First-principles data

formula	symmetry	case	functional	remark	cross-section at the first peak of the F K edge by the Bethe-Salpeter equation [Mb]
Ba(BF4)2	C2/m	-	the Bethe-Salpeter equation for an X-ray absorption spectrum (on r2SCAN's bands)	at one of F's 3 sites	1.99
HgC$_{4}$F$_{6}$	P$\bar{1}$	-	the Bethe-Salpeter equation for an X-ray absorption spectrum (on r2SCAN's bands)	at one of F's 3 sites	2.81
beta-KrF2	P42/mnm	-	the Bethe-Salpeter equation for an X-ray absorption spectrum (on r2SCAN's bands)	-	3.33
BaCdF$_{4}$	Cmc2$_{1}$	-	the Bethe-Salpeter equation for an X-ray absorption spectrum (on r2SCAN's bands)	at one of F's 4 sites	1.11
CaIn$_{2}$F$_{8}$	P2$_{1}$/c	element: F	the Bethe-Salpeter equation for an X-ray absorption spectrum (on r2SCAN's bands)	at one of F's 4 sites	1.26
F9 K5 Th1	Cmc21	-	the Bethe-Salpeter equation for an X-ray absorption spectrum (on r2SCAN's bands)	at one of F's 7 sites	0.99
barium hexafluorostannate (BaSnF6)	No. 148	-	the Bethe-Salpeter equation for an X-ray absorption spectrum (on r2SCAN's bands)	-	1.34
CaMgF$_{4}$	C2/c	element: F, site: F2	the Bethe-Salpeter equation for an X-ray absorption spectrum (on r2SCAN's bands)	-	1.35
L-Mg$_{2}$NF	-	-	the Bethe-Salpeter equation for an X-ray absorption spectrum (on r2SCAN's bands)	-	1.50
LiAsF$_{6}$·H$_{2}$O	Imma	-	the Bethe-Salpeter equation for an X-ray absorption spectrum (on r2SCAN's bands)	at one of F's 2 sites	1.98
Ca$_{2}$BiF	P4/nmm	-	the Bethe-Salpeter equation for an X-ray absorption spectrum (on r2SCAN's bands)	-	1.52
Sr$_{3}$AlO$_{4}$F	I4/mcm	-	the Bethe-Salpeter equation for an X-ray absorption spectrum (on r2SCAN's bands)	-	2.25